DFT results

compound  space group  functional  result
SrCuAl  C2/m, monoclinic  DFT-r2SCAN  C$_{46}$ 8.3 GPa
Sr$_{3}$InP$_{3}$  Pnma, orthorhombic  r2SCAN+rVV10  C$_{11}$ 67.3 GPa; C$_{12}$ 32.1 GPa; C$_{13}$ 28.0 GPa; C$_{22}$ 103 GPa; C$_{23}$ 29.3 GPa; C$_{33}$ 69.8 GPa
AlTaO$_{4}$  Pnc2, orthorhombic  DFT-r2SCAN  C$_{11}$ 414 GPa; C$_{12}$ 170 GPa; C$_{13}$ 105 GPa; C$_{22}$ 391 GPa; C$_{23}$ 180 GPa; C$_{33}$ 324 GPa
ScSnMoO$_{6}$  P4$_{2}$nm, tetragonal  r2SCAN+U  C$_{11}$ 273 GPa; C$_{12}$ 183 GPa; C$_{13}$ 156 GPa; C$_{33}$ 395 GPa; C$_{44}$ 103 GPa; C$_{66}$ 198 GPa
ZrCoIn$_{5}$  P4/mmm, tetragonal  DFT-r2SCAN  C$_{11}$ 156 GPa; C$_{12}$ 49.7 GPa; C$_{13}$ 65.4 GPa; C$_{33}$ 151 GPa; C$_{44}$ 34.5 GPa; C$_{66}$ 45.8 GPa
Pu3Al  Pm-3m  DFT-r2SCAN  C$_{11}$ 101 GPa; C$_{12}$ 39.4 GPa; C$_{44}$ 46.8 GPa
Pr$_{2}$MoC$_{2}$  P4$_{2}$/mnm, tetragonal  DFT-r2SCAN  C$_{11}$ 230 GPa; C$_{12}$ 73.9 GPa; C$_{13}$ 86.7 GPa; C$_{33}$ 175 GPa; C$_{44}$ 62.1 GPa; C$_{66}$ 76.7 GPa
NiTi2Te4  C2/m  DFT-r2SCAN  C$_{44}$ 48.3 GPa; C$_{55}$ 36.4 GPa; C$_{66}$ 30.4 GPa; C$_{15}$ -12.1 GPa; C$_{25}$ 9.1 GPa; C$_{35}$ 8.1 GPa
Na4SeO5  P-1  DFT-r2SCAN  C$_{24}$ -0.7 GPa; C$_{25}$ -1.3 GPa; C$_{26}$ 8.7 GPa; C$_{34}$ 4.7 GPa; C$_{35}$ 4.0 GPa; C$_{36}$ -9.2 GPa
CsAgCl$_{2}$  Cmcm, orthorhombic  r2SCAN+rVV10  C$_{44}$ 6.7 GPa; C$_{55}$ 12.6 GPa; C$_{66}$ 10.1 GPa
ZnGaAlTeSe3  P1  r2SCAN+rVV10  C$_{45}$ -0.8 GPa; C$_{46}$ 0.3 GPa; C$_{56}$ 1.1 GPa
CoNi$_{4}$Ru  C2/m, monoclinic  DFT-r2SCAN  C$_{46}$ 1.0 GPa
Bi$_{3}$TaO$_{7}$  P$\bar{1}$, triclinic  DFT-r2SCAN  C$_{44}$ 52.2 GPa; C$_{55}$ 68.0 GPa; C$_{66}$ 36.7 GPa; C$_{14}$ 5.4 GPa; C$_{15}$ -1.7 GPa; C$_{16}$ -13.7 GPa
Sc$_{2}$Pd$_{8}$Te  P4/mmm, tetragonal  DFT-r2SCAN  C$_{11}$ 205 GPa; C$_{12}$ 111 GPa; C$_{13}$ 123 GPa; C$_{33}$ 195 GPa; C$_{44}$ 75.0 GPa; C$_{66}$ 70.3 GPa
Pd$_{2}$In$_{2}$Al  P$\bar{3}$m1, trigonal  DFT-r2SCAN  C$_{11}$ 173 GPa; C$_{12}$ 95.2 GPa; C$_{13}$ 76.4 GPa; C$_{33}$ 218 GPa; C$_{44}$ 58.9 GPa; C$_{14}$ -2.3 GPa
ordered GeSe$_{0.2}$S$_{0.8}$  C2/m, monoclinic  DFT-r2SCAN  C$_{44}$ 43.8 GPa; C$_{55}$ 56.1 GPa; C$_{66}$ 66.7 GPa; C$_{15}$ -9.8 GPa; C$_{25}$ -17.7 GPa; C$_{35}$ 20.5 GPa
Ca$_{2}$Pd$_{3}$As$_{2}$  C2/m, monoclinic  DFT-r2SCAN  C$_{46}$ -3.4 GPa
RbBe2P3O10  C2/c  DFT-r2SCAN  C$_{46}$ -3.2 GPa
Hf$_{4}$Co$_{3}$Ru  I4/mmm, tetragonal  DFT-r2SCAN  C$_{11}$ 275 GPa; C$_{12}$ 110 GPa; C$_{13}$ 104 GPa; C$_{33}$ 282 GPa; C$_{44}$ 81.6 GPa; C$_{66}$ 85.7 GPa
Mg$_{2}$MnAl$_{3}$  Cmcm, orthorhombic  DFT-r2SCAN  C$_{44}$ 57.9 GPa; C$_{55}$ 49.3 GPa; C$_{66}$ 62.7 GPa
CrO$_{3}$  C2/c, monoclinic  r2SCAN+rVV10  C$_{44}$ 16.2 GPa; C$_{55}$ 19.4 GPa; C$_{66}$ 2.0 GPa; C$_{15}$ -6.5 GPa; C$_{25}$ -2.4 GPa; C$_{35}$ -20.5 GPa
C4H6S4  P21/c  r2SCAN+rVV10  C$_{46}$ -4.2 GPa
Y$_{2}$IrGe  P2$_{1}$/m, monoclinic  DFT-r2SCAN  C$_{46}$ 2.1 GPa
Ca$_{2}$NbWO$_{6}$  P2$_{1}$/c, monoclinic  r2SCAN+U  C$_{11}$ 261 GPa; C$_{12}$ 161 GPa; C$_{13}$ 92.2 GPa; C$_{22}$ 295 GPa; C$_{23}$ 95.5 GPa; C$_{33}$ 332 GPa
AlGe  Imm2, orthorhombic  DFT-r2SCAN  C$_{11}$ 117 GPa; C$_{12}$ 22.7 GPa; C$_{13}$ 18.9 GPa; C$_{22}$ 143 GPa; C$_{23}$ 63.7 GPa; C$_{33}$ 150 GPa
C$_{4}$H$_{14}$Br$_{4}$N$_{2}$Sn  P2$_{1}$/c, monoclinic  r2SCAN+rVV10  C$_{44}$ 7.1 GPa; C$_{55}$ 3.5 GPa; C$_{66}$ 3.4 GPa; C$_{15}$ 1.4 GPa; C$_{25}$ -0.3 GPa; C$_{35}$ -1.9 GPa
ScPO4·2H2O  P21/c  DFT-r2SCAN  C$_{44}$ 19.4 GPa; C$_{55}$ 22.9 GPa; C$_{66}$ 48.1 GPa; C$_{15}$ 13.5 GPa; C$_{25}$ 1.0 GPa; C$_{35}$ 8.2 GPa
Ca$_{2}$Cu$_{3}$InGa$_{4}$  P$\bar{4}$m2, tetragonal  DFT-r2SCAN  C$_{11}$ 122 GPa; C$_{12}$ 31.7 GPa; C$_{13}$ 61.8 GPa; C$_{33}$ 113 GPa; C$_{44}$ 36.5 GPa; C$_{66}$ 29.6 GPa
CuNb$_{2}$Se$_{4}$  P3m1, trigonal  r2SCAN+rVV10  C$_{11}$ 152 GPa; C$_{12}$ 44.4 GPa; C$_{13}$ 21.9 GPa; C$_{33}$ 91.7 GPa; C$_{44}$ 13.6 GPa; C$_{14}$ -0.7 GPa
Y3Ru2Zn9  Immm  DFT-r2SCAN  C$_{44}$ 18.2 GPa; C$_{55}$ 50.9 GPa; C$_{66}$ 58.2 GPa
LaYCo$_{2}$Ge$_{2}$C  Cm, monoclinic  DFT-r2SCAN  C$_{46}$ 8.7 GPa
CuInTiTe3  Cmcm  r2SCAN+rVV10  C$_{11}$ 85.9 GPa; C$_{12}$ 27.6 GPa; C$_{13}$ 17.1 GPa; C$_{22}$ 49.0 GPa; C$_{23}$ 17.6 GPa; C$_{33}$ 94.3 GPa